Calculated properties

- bulk BP (F-43m) in which 1.56% of the phosphorus sites are occupied by carbon (impurity density 6.7×10²⁰ cm⁻³), neutral dopants in a periodic supercell, undoped r2SCAN lattice parameters, without SOC: LAK on r2SCAN geometries (remark: the same calculation in HSE06 missed its lab check) Drude effective mass for an equal density of holes in the rigid bands of the undoped host 0.398 m0, unscreened plasma energy of the undoped host in the rigid-band approximation at the same hole concentration 1.52 eV
- bulk AlAs (F-43m) in which 1.56% of the arsenic sites are occupied by carbon (impurity density 3.4×10²⁰ cm⁻³), neutral dopants in a periodic supercell, undoped r2SCAN lattice parameters, without SOC: LAK on r2SCAN geometries (remark: the same calculation in HSE06 missed its lab check) Drude effective mass for an equal density of holes in the rigid bands of the undoped host 0.553 m0, unscreened plasma energy of the undoped host in the rigid-band approximation at the same hole concentration 0.923 eV
- c-SrTiO3:Nb (Pm-3m) with Nb_Ti on 6.25% of Ti sites, 1.0×10²¹ cm⁻³, neutral dopants in a periodic supercell, undoped r2SCAN lattice parameters, without SOC: LAK on r2SCAN geometries (remark: the same calculation in HSE06 missed its lab check; forms that distort the whole host were lower) m*_e,opt of the undoped host in the RBA at matched carrier density 0.769 m0, bare plasma energy for the same number of electrons in the rigid bands of the undoped host 1.37 eV
- bulk BP (F-43m) in which 1.56% of the phosphorus sites are occupied by germanium (impurity density 6.7×10²⁰ cm⁻³), neutral dopants in a periodic supercell, undoped r2SCAN lattice parameters, without SOC: HSE06 on r2SCAN geometries (remark: this method missed its lab check) Drude effective mass for an equal density of holes in the rigid bands of the undoped host 0.398 m0, unscreened plasma energy of the undoped host in the rigid-band approximation at the same hole concentration 1.52 eV